formula  symmetry  system  method  remark  result
Ga3AlN4  Fmm2  neutral N vacancy (site 1 of 4), vs. pure elements, 32 atoms/cell  DFT (LDA)  doubtful: it includes the strain energy of another functional's geometry  defect formation energy 4.6 eV
KGeO6I (11-20)  P312  t_film = 7.6 Å  DFT-HSE06  -  electron affinity 4.9 eV
Hf3S2SeTe3  R3  -  optB88-vdW  -  density of states within about 0.2 eV of the Fermi level 0.129 states/eV per atom
Sr2Cu3O5  Cmmm  In incorporated on the Sr sublattice, 1 in every 8 substituted  DFT-r2SCAN  -  substitution energy 3.6 eV
CsYMnBr6 (11-20)  P312  t_film = 3.5 Å  HISS  -  net moment 0.6 μB per atom
FeIr5In4 (110)  P4/mmm  t_film = 8.5 Å  DFT-HSE06  -  net moment 0.5 μB per atom
rhodium monoarsenide (RhAs)  -  (100)-oriented film, with a thickness of about 11 Å  DFT-PBEsol  -  lattice constant a 3.609 Å; lattice constant b 6.057 Å; mean distance to the nearest neighbour 2.422 Å; height between the outermost atoms 10.43 Å
YRuZn2 (100)  I4/mmm  t_film = 8.0 Å  DFT (LDA)  -  calculated band gap 0.0 eV
LaRhPdGa2  P4/nmm  neutral Pd antisite on the Rh site, vs. pure elements, 30 atoms/cell  r2SCAN+D3(BJ)  -  defect formation energy 0.2 eV
La2Sc (10-10)  R32  t_film = 5.3 Å  HSE12s+SOC  -  density of states within about 0.2 eV of the Fermi level 1.123 states/eV per atom
La4LuScO9  Cm  F incorporated on the O sublattice (site 7 of 9), 1 in every 18 substituted  BLYP  -  net spin moment of the cell 1 μB; largest spin moment on one atom 0.302 μB
NiAs-type PtSn  -  W incorporated on the Pt sublattice, 1 in every 16 substituted  DFT-HSE06  -  density of states within about 0.4 eV of the Fermi level 0.343 states/eV per atom
YRuGa5  P4/mmm  Co incorporated on the Ru sublattice, 1 in every 4 substituted  r2SCAN-L  doubtful: it includes the strain energy of another functional's geometry  substitution energy 0.2 eV
Ba2Pd3AgIn4  C222  Pb substituting for In (site 2 of 3), 1 in 12  DFT-PBEsol  -  density of states within about 0.4 eV of the Fermi level 0.568 states/eV per atom
lithium oxide (Li2O)  P4_2/mnm  (001) facet, t_film = 13.8 Å  DFT-r2SCAN  -  ionization potential 5.0 eV
MnFeNiGa  F-43m  -  DFT-PBEsol  -  elastic constant C12 183.0 GPa; elastic constant C44 148.1 GPa; largest spin moment on one atom 2.722 μB; Poisson's ratio (Hill average) 0.316; longitudinal speed of sound in a polycrystal 6.111 km/s; transverse speed of sound in a polycrystal 3.168 km/s
Mn3SnC  Pm-3m  Cl substituting for C, 1 in 7  DFT-PBEsol  -  substitution energy 3.2 eV
HfPt2S3Se3  Cm  -  MACE-MPA-0+D3(BJ) (machine-learned potential)  -  volume 21 Å³ per atom
Y2Cu6Al  P-3m1  Sc incorporated on the Y sublattice, 1 in every 6 substituted  r2SCAN+SOC  -  density of states within about 0.4 eV of the Fermi level 0.470 states/eV per atom
Mg2Fe3P  R-3m  neutral Mg antisite on the Fe site, 24-atom supercell  DFT-r2SCAN  not the ground state  density of states within about 0.4 eV of the Fermi level 0.601 states/eV per atom; spin polarisation near the Fermi level -34.05 %; net spin moment of the cell 22.53 μB; largest spin moment on one atom 2.444 μB
AgCu5 (110)  P4/mmm  t_film = 7.5 Å  DFT-r2SCAN  -  mean distance to the nearest neighbour 2.477 Å; distance between the film's outermost nuclei 6.128 Å; shortest distance between two atoms 2.419 Å
TaSeS  Cm  -  DFT (LDA)  -  density of states within about 0.4 eV of the Fermi level 0.500 states/eV per atom
La3PuBr12  P-6  -  DFT-r2SCAN  doubtful: it includes the strain energy of another functional's geometry  energy of formation -2.3 eV per atom
MoSi2O6  C2/c  (001) surface, 9.7 Å film  PET-MAD-S 1.6 (machine-learned potential)  -  surface energy 1.7 J/m²
Ga6AlN3P4  R3m  neutral N antisite on the P site (site 2 of 4), 56-atom supercell  DFT-PBEsol  -  calculated gap between filled and empty levels 0.000 eV
TiTa2Ru4Al  P4/mmm  -  DFT-PBEsol  -  bulk modulus 247 GPa
AgCu4Al2 (100)  I4/mmm  t_film = 4.5 Å  DFT-HSE06  -  work function 4.2 eV
Hg2ZnTe3  P3m1  Sb substituting for Hg (site 1 of 2), 1 in 8  OFR2  doubtful: it includes the strain energy of another functional's geometry  substitution energy 1.6 eV
Na2ScSbTe4  P2/m  Pb incorporated on the Sb sublattice, 1 in every 4 substituted  DFT-r2SCAN  -  substitution energy -0.2 eV
MgPd14Sb  P4/mmm  -  DFT-r2SCAN  -  density of states within about 0.4 eV of the Fermi level 1.087 states/eV per atom
Ga2Sn2Bi  P4/mbm  -  DFT-r2SCAN  -  energy of formation 0.2 eV per atom
La3N2S  P-3m1  neutral S vacancy, 24-atom supercell  SCAN+rVV10  -  density of states within about 0.4 eV of the Fermi level 0.370 states/eV per atom